orthorhombic ordered LaSe$_{0.25}$S$_{0.75}$ (Cmmm, no. 65) / r²SCAN+rVV10 / shear modulus: 40.2 GPa / Young's modulus: 104 GPa / Poisson ratio: 0.29 / density: 5.84 g/cm³ / hydrostatic bulk modulus: 83.5 GPa / universal anisotropy index: 2.8
monoclinic LiEu$_2$Si$_3$ (C2/m, no. 12) / r²SCAN / shear modulus: 43.6 GPa / Young's modulus: 104 GPa / Poisson ratio: 0.19 / density: 5.05 g/cm³ / hydrostatic bulk modulus: 55.1 GPa / universal anisotropy index: 0.19
orthorhombic LiCN (Pnma, no. 62) / r²SCAN / shear modulus: 4.4 GPa / Young's modulus: 11.1 GPa / Poisson ratio: 0.27 / density: 1.05 g/cm³ / hydrostatic bulk modulus: 5.8 GPa / universal anisotropy index: 9.8; vs observed: density 1.025 g/cm³ (orthorhombic)
Y3IrAl3SnSi (P-6) / r²SCAN / shear modulus: 69.5 GPa / Young's modulus: 168 GPa / Poisson ratio: 0.21 / density: 6.18 g/cm³ / hydrostatic bulk modulus: 96.0 GPa / universal anisotropy index: 0.38